First-principles data

r2SCAN+rVV10 gives an uncharged 180° domain wall in an SnS-type monolayer of Pb2SSe (Pb and S above, Pb and Se below) (wall seeded between two rows, two walls per 10 cells) (remark: not checked against measurements; the walls overlap; the wall may be at a saddle, and functionals differ widely) a wall energy (negative if stripes are preferred) of 2.89 meV/Å and a peak polar displacement between the walls as a share of the uniform layer's of 0.87.
r2SCAN+rVV10 gives an uncharged 180° domain wall in an SnS-type monolayer of Pb2SeTe (Pb and Se above, Pb and Te below) (two domain walls in 10 unit cells, started at a row with the metal on top) (remark: not checked against measurements; the wall may be at a saddle, and functionals differ widely) a wall energy (negative if stripes are preferred) of 7.25 meV/Å, a wall width (from the steepest gradient between rows) of 11.2 Å and a peak polar displacement between the walls as a share of the uniform layer's of 0.96.
r2SCAN+rVV10 gives a neutral 180-degree domain wall in single-layer GeSe with the SnS structure (at -2% strain along the armchair axis with the other axis held, started on a row with an upper metal, two walls per 10 cells) (remark: not checked against measurements; the wall may be at a saddle, and functionals differ widely) a wall energy (negative if stripes are preferred) of 163.40 meV/Å, a wall width (from the steepest gradient between rows) of 4.6 Å and a peak polar displacement between the walls as a share of the uniform layer's of 1.04.
r2SCAN+rVV10 gives an uncharged 180° domain wall in an SnS-type monolayer of Ge2STe (Ge and S above, Ge and Te below) (started on a row with a lower metal, two walls per 10 cells) (remark: not checked against measurements; the wall may be at a saddle, and functionals differ widely) a wall energy (negative if stripes are preferred) of 122.73 meV/Å, a wall width (from the steepest gradient between rows) of 4.1 Å and a peak polar displacement between the walls as a share of the uniform layer's of 0.99.